Calculated properties

an extra C atom in amorphous WN, in one cell, at the highest saddle of the easiest endless path, with nearby atoms N 1.37, W 2.01, W 2.02, W 2.32 Å away, without zero-point energy by r²SCAN (remark: not checked against measurements; a most stable site has a host atom moved to another place, and a lower one may have been missed; a lower path may have been missed; for H in metallic glasses such barriers are mostly above the measured ones; a learned potential made the glass) => activation energy of diffusion 3.50 eV
amorphous In-Ga-Zn oxide (In:Ga:Zn = 2:3:1), O atom (bonded to 2 Ga and 1 Zn; 2.57 Å from the defect) at an O vacancy holding one H (charge +1; as H on metal; the missing O was bonded to 1 In and 2 Ga; nearest metals Ga at 1.6 Å, In at 2.5 Å, Ga at 2.8 Å, Ga at 2.8 Å and In at 3.2 Å) by LAK on r2SCAN geometries (remark: such values missed their lab check; a learned potential made the glass; includes a lasting rearrangement of the glass) => quadrupole coupling C_Q of ¹⁷O 5.70 MHz
3C-silicon carbide [F-43m], Mg substitutional on Si (Mg_{Si}), spin-polarized, total moment 3 μB at charge state +1 and 2 μB at charge state 0 by HISS + one-dimensional multiphonon theory with HSE06 coupling (remark: the carrier changes its orbital on the way; from an extrapolated curve; other routes probably dominate; such values missed their lab check badly, and real capture can be far faster) => direct multiphonon capture cross-section at 300 K (electron capture at charge +1) 2.5e-23 cm²
reaction TiF4(g) + 7/2 SiHCl3(g) + 4 H2(g) → TiSi2(s) + SiHF3(g) + 1/2 SiF2(g) + 21/2 HCl(g) by RPBE//rev-vdW-DF2 (remark: this method missed its lab check, putting depositions too far uphill) => electronic reaction energy 7.65 eV, reaction free energy with each gas at 1 bar (200 °C) 5.27 eV, reaction free energy with each gas at 1 bar (300 °C) 4.78 eV, reaction free energy with each gas at 1 bar (400 °C) 4.29 eV
Ti-N bond-breaking reaction in wet etching of an oxidized titanium nitride surface (modeled as the cluster TiF3-NHTi(OH)3) by aqueous HF2⁻, 1 M etchant, 3 more waters treated explicitly, bond from the metal to the incoming group forms first by PBE0-D3(BJ)/SMD//B3LYP-D4 (remark: this method missed its lab check; the metal has fewer neighbors than in many solids, so may react far more easily than its film; the metal may hold too few waters; ωB97M-V's barriers on metals are below measured ones; forms with a further bridge, which can be much lower, were left out) => Gibbs energy barrier at 25 °C (largest rise from the reactants or any minimum reached first) 45.8 kJ/mol, log10 of the Eyring rate per bond in s⁻¹ (25 °C, 1 mol/L of etchant) 4.8
surface reaction cyclo[CH(SiI3)CHCHCHCH](ads) → cyclo[CH(SiI2)CHCHCHCH](ads) + I(ads) on CoSi2(110) with mixed Co/Si termination by rev-vdW-DF2 (remark: DFT didn't follow the whole path) => I-Si distance in the transition state (breaking bond) 2.57 Å, magnitude of the transition state's imaginary frequency (rigid slab) 32 cm-1, net Bader charge on the adsorbate in the transition state -1.14 e, zero-point correction to the forward barrier -0.03 eV
amorphous In-Ga-Zn oxide (In:Ga:Zn = 1:3:6), Ga atom (bonded to 4 O; 3.98 Å from the defect) at an O vacancy holding one H (charge +1; as H on metal; the missing O was bonded to 1 Ga and 3 Zn; nearest metals Zn at 1.6 Å, Ga at 2.3 Å, Zn at 2.5 Å, Ga at 3.0 Å and Zn at 3.2 Å) by r²SCAN (remark: such values missed their lab check; a learned potential made the glass) => quadrupole coupling C_Q of ⁷¹Ga -12.2 MHz, field-gradient asymmetry η 0.49
wurtzite AlN [P63mc], Ni on Al's site, charge -2, spin 1/2, about Cs symmetry, nucleus: Al with 4 N at 1.83 to 1.91 Å, 3.1 Å from the atom with the most spin, mean of 2 alike by DD-PBE0 on HSE06 geometries (remark: the isotropic part lacks core polarization) => isotropic ²⁷Al hyperfine coupling a 3.76 MHz, axial ²⁷Al hyperfine coupling b (A∥ = a + 2b) 0.55 MHz
amorphous In-Ga-Zn oxide (In:Ga:Zn = 1:2:1), Ga atom (bonded to 4 O; 2.54 Å from the defect) at an O vacancy (charge +2; the missing O was bonded to 1 In, 1 Ga and 2 Zn; nearest metals Ga at 2.5 Å, In at 2.6 Å, Zn at 2.6 Å, Zn at 3.4 Å and Ga at 3.5 Å) by HSE06 on r2SCAN geometries (remark: such values missed their lab check; a learned potential made the glass; the sign means little, as η is near 1) => quadrupole coupling C_Q of ⁷¹Ga 28.0 MHz
titanium silicon carbide [P63/mmc], Fe substitutional on C (Fe_{C}) by RPBE on r2SCAN geometries (remark: not checked against measurements) => solution energy (against bulk Fe and diamond) 4.66 eV
In-Ga-Zn oxide (amorphous, 5:1:6 metal atomic ratio), In atom (bonded to 6 O; 3.92 Å from the defect) at an O vacancy holding one H (charge +1; as H on metal; the missing O was bonded to 4 Zn; nearest metals Zn at 1.9 Å, Zn at 1.9 Å, Zn at 1.9 Å, Zn at 2.2 Å and Ga at 3.4 Å) by LAK on r2SCAN geometries (remark: such values missed their lab check, which had only other elements; a learned potential made the glass; the sign means little, as η is near 1) => quadrupole coupling C_Q of ¹¹⁵In -139 MHz
beta-silicon nitride, C-Si pair (C_{N}–Si_{N}), ground-state structure at each charge state q by HSE06 (remark: the pair may not be bound; not checked against measurements) => lowest principal value of the elastic dipole (positive if it expands the crystal) (charge -2, Fermi level at the valence band top) 5.6 eV, middle principal value of the elastic dipole (positive if it expands the crystal) (charge -2, Fermi level at the valence band top) 31.9 eV, highest principal value of the elastic dipole (positive if it expands the crystal) (charge -2, Fermi level at the valence band top) 38.6 eV
zinc-blende GaAs [F-43m], Pt on Ga's site, charge 0, spin 3/2, about Td symmetry, nucleus: As with 4 Ga at 2.45 to 2.46 Å, 6.18 Å from the atom with the most spin, mean of 12 alike by HSE06 (remark: the ground state is unsure) => quadrupole coupling eQVzz/h of ⁷⁵As 5.71 MHz, field-gradient asymmetry η 0.03, net spin on the atom (in its Voronoi cell) 0.030 electrons, net s spin on the atom (in its PAW sphere) 0.002 electrons, net p spin on the atom (in its PAW sphere) 0.016 electrons
gallium antimonide [F-43m], under uniaxial tension along [111], all other stress components relaxed by r²SCAN (remark: past the first instability in r2SCAN) => distance between the Ga-Sb neighbours that the load stretches most (at 15% tensile strain) 3.015 Å, distance between the Ga-Sb neighbours that the load stretches most (at 16% tensile strain) 3.055 Å, distance between the Ga-Sb neighbours that the load stretches most (at 17.5% tensile strain) 3.119 Å, distance between the Ga-Sb neighbours that the load stretches most (at 20% tensile strain) 3.246 Å
nickel monosilicide [Pnma], P on Si's site near Si on Ni's site by r2SCAN + defect scattering theory (remark: not checked against measurements) => residual resistivity in the dilute limit (averaged over directions) 24.9 μΩ cm per at.%, residual resistivity in the dilute limit (along a) 16.7 μΩ cm per at.%, residual resistivity in the dilute limit (along b) 24.7 μΩ cm per at.%, residual resistivity in the dilute limit (along c) 33.4 μΩ cm per at.%
niobium diboride [P6/mmm], vacancy-mediated K diffusion, substitutional on the Nb site, paired with V_Nb by r²SCAN (remark: not checked against measurements; the ideal crystal is unstable in this method) => solute-vacancy binding energy (positive if they attract) 0.03 eV
SiO2 over Si3N4, Si atom (bonded to 1 O at 1.71 Å, 3 N at 1.75 to 1.81 Å and 1 Se at 2.44 Å; bonded to the added Se; 2.0 Å into the amorphous Si3N4 from the interface) at an N dangling bond (backed by two Si) with Se in place of the N (charge -2; 3.7 Å into the amorphous Si3N4 from the interface) in a stack by PBEsol ΔSCF on HSE06 geometries (remark: atoms' shifts narrowly missed their lab check; one small model of the interface; atoms move off their sites; the frozen core made Si's shifts 12% too large in test molecules) => core-level Si 2p binding-energy shift (relative to the same atom without the defect) -1.79 eV, initial-state part of the Si 2p shift (relative to the same atom without the defect) -1.44 eV, final-state (screening) part of the Si 2p shift (relative to the same atom without the defect) -0.35 eV
gaseous ZrO(OH)2, name: dihydroxooxozirconium by binary-encounter-Bethe (BEB) theory on G0W0 levels//ωB97X-D3(BJ) (remark: not checked against measurements) => total electron-impact ionization cross section at 12 eV 0.296 Å², total electron-impact ionization cross section at 15 eV 1.66 Å², total electron-impact ionization cross section at 20 eV 3.86 Å², total electron-impact ionization cross section at 30 eV 6.83 Å², total electron-impact ionization cross section at 50 eV 9.63 Å², total electron-impact ionization cross section at 70 eV 10.5 Å²
amorphous oxide of Ga and Zn in the atomic ratio 1:5, O atom (bonded to 1 Ga and 2 Zn; 3.06 Å from the defect) at an O vacancy holding two H (charge 0; as two H on metals; the missing O was bonded to 4 Zn; nearest metals Zn at 1.6 Å, Zn at 2.1 Å, Zn at 2.1 Å, Zn at 2.7 Å and Zn at 3.5 Å) by LAK on r2SCAN geometries (remark: such values missed their lab check; a learned potential made the glass; includes a lasting rearrangement of the glass) => quadrupole coupling C_Q of ¹⁷O 4.62 MHz
Si(100)-(2×1) with Br-saturated dimers (1 Br on each dimer Si), one impact of a neutral 25 eV Ar atom, normal incidence, aimed 0.1 Å from the middle of the widest gap between the top atoms, path passing 1.90 Å from Si 1.2 Å below the top and 0.15 Å from Si 2.5 Å below the top, slab at 0 K by r2SCAN molecular dynamics (remark: the slab is thin for this impact; one trajectory, not a mean) => kinetic energy of the atoms that stay (at the run's end, after 574 fs) 2.75 eV, gain in potential energy (at the run's end, after 574 fs) 13.27 eV, energy carried off by the damping that stands for the surrounding solid (at the run's end, after 574 fs) 8.92 eV
alpha-Al2O3 [R-3c], Ca on Al's site next to interstitial Cu, charge +2, spin 1, about C1 symmetry, nucleus: O with 1 Cu at 1.92 Å and 4 Al at 1.93 to 2.13 Å, 1.92 Å from the atom with the most spin by DD-PBE0 on HSE06 geometries => isotropic ¹⁷O hyperfine coupling a -20.0 MHz, axial ¹⁷O hyperfine coupling b (A∥ = a + 2b) -14.4 MHz, quadrupole coupling eQVzz/h of ¹⁷O -3.31 MHz, net spin on the atom (in its Voronoi cell) 0.149 electrons
amorphous Ga-Zn oxide (Ga:Zn = 2:1), Zn atom (bonded to 5 O; 3.75 Å from the defect) at an O vacancy (charge +2; the missing O was bonded to 3 Ga and 1 Zn; nearest metals Ga at 2.4 Å, Ga at 2.4 Å, Ga at 2.5 Å, Zn at 2.7 Å and Zn at 3.0 Å) by r²SCAN (remark: such values missed their lab check; a learned potential made the glass; includes a lasting rearrangement of the glass; the sign means little, as η is near 1) => quadrupole coupling C_Q of ⁶⁷Zn -23.8 MHz, field-gradient asymmetry η 0.91
ruthenium dioxide [P42/mnm], rutile-type, (110)[001] shear, all other stress components relaxed by r²SCAN (remark: run without spin, though a magnetic state lies lower at the highest stress) => volume change (at 1.4% shear strain) 0.0 %, volume change (at 3.5% shear strain) 0.0 %, volume change (at 7% shear strain) 0.0 %, volume change (at 10.5% shear strain) 0.0 %, volume change (at 14% shear strain) 0.1 %, volume change (at 17.5% shear strain) 0.1 %
the aqueous cleavage of the Ge-Ge bond of GeH2(GeH3)-GeH3 (a cluster model of germanium) by OH⁻, 1 further explicit water, etchant at 1 mol/L, direct path with no adduct by ωB97M-V/SMD//B3LYP-D4 (remark: this method missed its lab check; the change with temperature is unreliable; with so few waters the barrier may be far off; ωB97M-V's barriers for Ge and SiGe are far above those from measured etch rates) => Gibbs energy barrier at 80 °C (largest rise from the reactants or any minimum reached first) 99.0 kJ/mol, log10 of the Eyring rate per bond in s⁻¹ (80 °C, 1 mol/L of etchant) -1.8